Simulation summary

crystal & symmetry & case & method & remark & result \\
\hline
amorphous InGaZnO$_{4}$ with a low mass density of 4.75 g cm⁻³ & - & Ga atom (bonded to 4 O; 2.99 Å from the defect) at an O vacancy (charge 0; the missing O was bonded to 2 In and 1 Ga; nearest metals In at 1.5 Å, Ga at 1.7 Å, Zn at 2.5 Å, In at 2.7 Å and Ga at 3.0 Å) & HSE06 on r²SCAN geometries & such values missed their lab check; a learned potential made the glass; includes a lasting rearrangement of the glass & NQCC C_Q for Ga-71 12.5 MHz \\
anatase TiO2 & I41/amd & Cr on Ti's site, net spin 1 μB at charge +1 and 2 μB at charge 0 & HISS & such values missed their lab check & E(q = +1, R$_{eq}$ of q = 0) − E(q = +1, R$_{eq}$ of q = +1) 1.17 eV; dimensionless Huang–Rhys coupling constant S for the defect relaxing in charge state +1 from its charge 0 geometry 25; ħω_eff, charge state q = +1, along the +1/0 configuration coordinate 41 meV; E(q = 0, R$_{eq}$ of q = +1) − E(q = 0, R$_{eq}$ of q = 0) 1.49 eV; dimensionless Huang–Rhys coupling constant S for the defect relaxing in charge state 0 from its charge +1 geometry 32; ħω_eff, charge state q = 0, along the +1/0 configuration coordinate 42 meV \\
a-InGaZnO (In:Ga:Zn = 2:1:3) & - & In atom (with a share of the trapped electrons; neighbours O at 2.15, 2.22, 2.23 and 2.39 Å; nearest metal Zn at 2.69 Å; 3.71 Å from the defect) at an O vacancy (charge 0; the missing O was bonded to 3 In and 1 Zn; nearest metals In at 2.2 Å, In at 2.3 Å, Zn at 2.4 Å, Zn at 3.2 Å and Zn at 3.2 Å) & r²SCAN ΔSCF & not checked against measurements; a learned potential made the glass; it may ionize in a larger cell; includes a lasting rearrangement of the glass & In 3d core-level binding energy shift relative to the In average in the defect-free film -0.64 eV \\
zinc-blende GaP & F-43m & Mg on Ga's site next to interstitial H, charge -1, spin 1/2, about Cs symmetry, nucleus: Ga with 4 P at 2.32 to 2.37 Å, 7.76 Å from the atom with the most spin & HSE06 & this charge is never the stable one & Voronoi spin population of the atom 0.018 electrons; s-orbital spin population in the atom's PAW sphere 0.008 electrons; PAW-sphere p spin population of the atom 0.009 electrons \\
α-alumina & R$\bar{3}$c, rhombohedral & substitutional lanthanum impurity at the aluminum site next to a substitutional gallium impurity at the aluminum site, in its lowest form at each charge & DD-r²SCAN & its two charges lie on unlike sites or axes; not checked against measurements & transition level (0/2-) above E$_{v}$ 8.80 eV; pressure derivative of the (0/-2) level position above the valence-band maximum 34 meV/GPa; linear pressure coefficient of E$_{CBM}$ − ε(0/-2) 16 meV/GPa \\
reaction Rh(EtCp)(chd)* → Rh(cyclo[C(CHCH3)CHCHCHCH])(chd)* + H* on Rh(111) precovered with 7.6 CO per nm² & - & 1.57 nm² cell, chd: 1,3-cyclohexadiene & RPBE//rev-vdW-DF2 & the reactant is unbound in this method, so this means little & activation energy from the adsorbed reactant 0.68 eV \\
H_i in a-In-Ge-O (In:Ge = 5:1) & - & 155-atom sample no. 6, Fermi level at the conduction band minimum, against ½H2 & HSE06 (relaxed in HSE06) & a learned potential made the glass; not checked against measurements & E$_{form}$ (q = +1, most stable site) -1.39 eV; lowest formation energy over sites at charge -1, considering only hydride configurations at -1 1.07 eV \\
initially bare MgO(100) surface with O replaced by 2 Cl (5.7 per nm²) & - & recoil ejection of Mg from the surface, kick along the outward normal to the Mg atom, which has 6 Mg-Cl bonds to the surface and lies 1.42 Å below the highest atom, 1.41 nm² cell at 0 K, one trajectory after a recoil of 11.52 eV & r²SCAN molecular dynamics & - & local magnetic moment in the atomic spheres of the Mg at 44.86 fs 0.16 Bohr magnetons; local magnetic moment in the atomic spheres of the Mg at 55.12 fs 0.21 Bohr magnetons; local magnetic moment in the atomic spheres of the Mg at 64.77 fs 0.22 Bohr magnetons; local magnetic moment in the atomic spheres of the Mg at 77.98 fs 0.22 Bohr magnetons; local magnetic moment in the atomic spheres of the Mg at 93.4 fs 0.18 Bohr magnetons; local magnetic moment in the atomic spheres of the Mg at 107.96 fs 0.15 Bohr magnetons \\
aqueous HF etching of the Si–Si bond in SiH(NH$_{2}$)$_{2}$-SiH$_{3}$, a cluster model of Si-rich nitride & - & 3 further explicit waters, etchant at 1 mol/L, associative path & LC-ωPBE-D3(BJ)/SMD//B3LYP-D4 & this method missed its lab check; the change with temperature is unreliable; probably overstates the barrier, as another protonated group would leave first & per-bond log10 TST rate (rate in s⁻¹) for 1 M etchant at T = 80 °C 3.6 \\
amorphous In-Ga mixed oxide with a molar In-to-Ga ratio of 1:2 & - & O atom (bonded to 1 In and 2 Ga; 3.14 Å from the defect) at an O vacancy holding one H (charge -1; as H on metal; the missing O was bonded to 1 In and 3 Ga; nearest metals Ga at 1.4 Å, Ga at 2.0 Å, Ga at 2.3 Å, In at 3.1 Å and Ga at 3.3 Å) & r2SCAN & not checked against measurements; a learned potential made the glass; metals trap two of the electrons, and in HSE06 such forms are almost never as stable as charge +1; without the cell's charged background, about 0.2 eV higher per unit of positive charge; with the core hole its sign may differ & O 1s binding energy shift in the initial-state approximation, relative to the O mean in the pristine film 0.07 eV; change in the atom's initial-state O 1s binding energy on introducing the defect 0.24 eV \\
aqueous cleavage of the Sn-O bond of Sn(OH)3-OIn(OH)2(H2O) (a cluster model of an oxide of In, Ga, Zn or Sn, such as IGZO or ITO) by water & - & 3 further explicit waters, in pure water, hydrolysis & B3LYP-D4/C-PCM & this method missed its lab check; the metal has fewer neighbors than in many solids, so may react far more easily than its film; the metal may hold too few waters; ωB97M-V's barriers on metals are below measured ones; forms with a further bridge, which can be much lower, were left out & free energy rise between the two structures that determine the ωB97M-V barrier (25 °C) 49.8 kJ mol⁻¹ \\
Bi(C$_{2}$H$_{7}$O$_{7}$P$_{2}$)(H$_{2}$O)$_{7}$²⁺ (aq) & - & dodecahedral, singlet, ligand bound by 1 phosphoryl O, protonated at alcohol O and phosphoryl O ×3; ligand, in any protonation state: 1-hydroxyethane-1,1-diphosphonate & B3LYP-D4/C-PCM with no outer waters & - & max. harmonic vib. freq. 3826 cm^-1 \\
clean GaN(10$\bar{1}$0) & - & C atom (in C8H13Pt; bonded to 3 H and C) of reacted Pt(MeCp)Me3 (split into C8H13Pt (on Ga and N) and CH3 (on Ga)), coverage 1.01 per nm² & HSE06 ΔSCF on r²SCAN+rVV10 geometries & its lab check passed, but had no case like this; other products may be lower & binding energy E$_{b}$ of the carbon 1s level with respect to the vacuum level of the surface without adsorbates (calibrated to one measured line) 290.25 eV \\
Co-for-Ni substitution at the (111) twin boundary of MnP-structure NiSi & - & 2.63 solute atoms per nm² & LAK + Landauer transport & the same calculation in r2SCAN missed its lab check on pure metals' clean boundaries; the solute hardly binds there; the solute's site lies off the boundary plane; may not be converged & excess specific resistance relative to the clean boundary 0.11 fΩ m²; RA product 1.74 fΩ m²; mean electron reflection probability 51.3 %; specific Landauer conductance (per unit area) 0.2956 ×10¹⁵ S/m² \\
a-InGaZnO (In:Ga:Zn = 2:1:1) & - & In atom (bonded to 6 O; 2.61 Å from the defect) at two interstitial H from a split H2 (charge 0; as one H on metal and a hydroxyl; the metals nearest to either H are In at 1.7 Å, Zn at 2.5 Å, Ga at 2.6 Å, In at 2.6 Å and Ga at 3.0 Å) & r2SCAN & such values missed their lab check, which had only other elements; a learned potential made the glass; the structure isn't a minimum in HSE06; the sign means little, as η is near 1 & ¹¹⁵In NMR quadrupolar coupling parameter C_Q 83 MHz; quadrupolar asymmetry parameter η$_{Q}$ 0.96 \\
cubic Y2O3 & Ia-3 & Hf on Y's site next to N on O's site, charge -1, spin 1/2, on the Y site with 6 O at a mean 2.28 Å, about C1 symmetry, nucleus: Y with 6 O at 2.24 to 2.36 Å, 3.8 Å from the atom with the most spin & r²SCAN on HSE06 geometries & hardly checked against measurements for such a metal; the orbital term is left out, and may be large; the isotropic part lacks core polarization & ⁸⁹Y Fermi contact coupling a$_{iso}$ -25.4 MHz; ⁸⁹Y dipolar hyperfine coupling constant T (A∥ = A$_{iso}$ + 2T) -3.35 MHz \\
Re bulk diffusion in W (bcc) & - & - & r2SCAN & this method missed its lab check & E$_{m}$ of the Re–vacancy complex on W sites 1.97 eV \\
a-SiO$_{2}$ surface with OH coverage of 4.1 nm⁻² & - & etch step (*O)Si(OH)3 + H2O(g) + NH3(g) → *OH + NH3(g) + Si(OH)4(g) (H2O breaking the last Si-O back bond, with NH3 as the proton's relay; once the site has reacted with 2 H2O), at the Si that starts bonded to O at 1.60, O at 1.61, O at 1.63 and O at 1.64 Å, whose 1.63 Å bond breaks, 1.45 nm² cell & r²SCAN+rVV10 & this method missed its lab check on barriers; a higher saddle may lie on the way; one patch of a glass that a learned potential made; one site of one small amorphous model; the reference surface relaxed to a lower form; the surface is metastable, as it has a lower form & forward barrier from the adsorbed state 1.23 eV; E$_{TS}$ (relative to separated reactants) -0.31 eV; reverse activation energy from an intermediate 1.00 eV; maximum energy increase from any state to any later state along the reaction path, counting desorption 2.43 eV \\
amorphous In-Ga oxide (In:Ga = 1:5) & - & O atom (neighbours Ga at 1.85 Å (which has 4 O), Ga at 1.91 Å (5 O), Ga at 2.10 Å (5 O); 2.45 Å from the defect) at interstitial H (charge -1; as H on metal; nearest metals Ga at 1.5 Å, Ga at 2.6 Å, Ga at 2.7 Å, In at 2.8 Å and Ga at 3.1 Å) & r2SCAN & such values missed their lab check; a learned potential made the glass; usually not the lowest form at this charge; includes a lasting rearrangement of the glass & electric quadrupole coupling constant C_Q of the O-17 nucleus 5.82 MHz; quadrupolar asymmetry parameter η$_{Q}$ 0.64 \\
4H-SiC(000$\bar{1}$) slab whose top C atoms each carry one H, after adsorbing 6.1 HCl per nm² & - & reaction HCl(g) → HCl(surface, split or whole), 0.98 nm² cell & HSE06//r²SCAN+rVV10 & r2SCAN+rVV10 missed its lab check on metals; a rebuilt layer, which a real surface needn't reach; on the hexagonally stacked one of this polytype's two terraces & mean differential reaction energy over the range from zero to this coverage -0.38 eV; ΔE$_{r}$ averaged over the coverage interval starting at 4.1 nm⁻² and ending at this coverage -0.33 eV \\
MoBr$_{4}$* + Si* → MoBr$_{3}$* + SiBr* at the Si-terminated (110) facet of Mo$_{3}$Si with 17.7 Si per nm² already preadsorbed & - & 1.35 nm² cell & rev-vdW-DF2 & this method puts whole depositions too far uphill; the surface itself rearranges; an adsorbed state may be short-lived; the search may have missed a lower arrangement of the layer & surface reaction energy ΔE, each adsorbate in its own cell -1.27 eV \\
pre-reactive complex for the protonolysis reaction GaF$_{3}$ + CH$_{3}$CH$_{2}$OH → Ga(CH$_{3}$CH$_{2}$O)F$_{2}$ + HF in the gas phase & - & singlet & PW6B95-D3(BJ)//ωB97X-D3(BJ) & not checked against measurements & enthalpy relative to the separated reactants at 298 K -123.7 kJ mol⁻¹ \\
polar Pca2₁ Hf$_{0.5}$Zr$_{0.5}$O$_{2}$ with cation-site fractions of 3.12% Sr and 6.25% Ta & - & stress-free, one quasi-random Zr15Hf14Ta2SrO64 cell, uniform polarization reversal through the tetragonal structure & HSE06 on r²SCAN+rVV10 geometries & - & calculated electronic band gap (at the transition state) 5.52 eV \\
niobium carbide (NbC) & Fm$\bar{3}$m, cubic & gold diffusion by exchange with a vacancy, on Nb's site, paired with a vacancy of Nb & PBEsol on r²SCAN geometries & not checked against measurements; the ideal crystal is unstable in this method; an upper bound; activation energies built on it missed their lab check & 3D migration barrier 3.69 eV \\